{"formula": "(101) face of alpha-cristobalite SiO2 carrying 4.9 hydroxyls per square nanometre as single silanols", "case": "N atom (in C9H27N3Sn; bonded to H, 2 C and Sn; donating an H bond to O) of reacted Sn(iPr)(NMe2)3 (turned into C9H27N3Sn (with H2 from the slab, on O)), at a coverage of 0.61/nm²", "xc": "HSE06 ΔSCF on r2SCAN+rVV10 geometries", "remark": "not checked against measurements; other products may be lower", "core-level N 1s binding-energy shift (relative to N bonded to 2 C and Sn in gaseous Sn(iPr)(NMe2)3) [eV]": 2.66}